compound & case & theory & remark & activation barrier in the forward direction [eV] & Ea,rev [eV] \\
\hline
Si DB with Si_2O backbonding near the SiO2/Si(001) interface & 1.2 Å into the Si from interface 1, total charge 0, reaction: Si• + HF → Si-F + H & r²SCAN & one path at one site in one model; the released atom ends up bonded, not free; more than one step, with one saddle converged; not checked against measurements & 0.87 & 1.94 \\